Calculated properties

* N dangling bond (backed by two Al and one Ga) near the interface of SiO2 on the polar faces of Al0.25Ga0.75N, 0.8 Å into the Al0.25Ga0.75N from interface 2, the N face, (000-1), of Al0.25Ga0.75N against SiO2, total charge 0, reaction: N• + H2 → N-H + H: HISS + transition-state theory with a kT/h prefactor (remark: one path at one site in one model; not checked against measurements) log10(k_rev/s⁻¹) with zero-point energy correction at 125 °C 4.1, log10(k_rev/s⁻¹) with zero-point energy correction at 400 °C 7.9